First-principles data

amorphous SiO₂ with 4.1 OH/nm², triethylaluminium adsorbed on a full inhibitor layer of (dimethylamino)trimethylsilane (bound by SiMe3(NMe2) + H* → SiC3H9* + C2H7N; 2.8 per nm²), less one molecule per cell,, 1.45 nm² periodic slab model / rev-vdW-DF2//r2SCAN+rVV10 (remark: not checked against measurements; one patch of a glass that a learned potential made; the slab has a lower form) / adsorption energy for molecular (undissociated) adsorption, negative if favorable: -0.89 eV
bare (110) face of tungsten, HfCl4 adsorbed on a full inhibitor layer of 1-hexyne (bound by BuCCH → C6H9* + ½ H2; 5.4 per nm²), less one molecule per cell,, 1.48 nm² periodic slab model / optB88-vdW//r2SCAN+rVV10 (remark: not checked against measurements) / adsorption energy for molecular (undissociated) adsorption, negative if favorable: -0.50 eV
bare (111) face of copper, MoCl5 adsorbed on a full inhibitor layer of ethanol (bound by EtOH → C2H5O* + ½ H2; 4.7 per nm²), 1.48 nm² periodic slab model / rev-vdW-DF2//r2SCAN+rVV10 (remark: not checked against measurements; the inhibitors move aside, over an unknown barrier) / adsorption energy for molecular (undissociated) adsorption, negative if favorable: -2.10 eV
amorphous Si3N4 with 4.3 NH2 and 4.3 NH per nm², tetrakis(dimethylamido)molybdenum adsorbed on a full inhibitor layer of acetylacetone (enol) (bound by Hacac + NH2* → C5H7O2* + NH3; 3.4 per nm²), 1.16 nm² cell / optB88-vdW//r2SCAN+rVV10 (remark: not checked against measurements; one patch of a glass that a learned potential made; the slab has a lower form) / adsorption energy for molecular (undissociated) adsorption, negative if favorable: -1.16 eV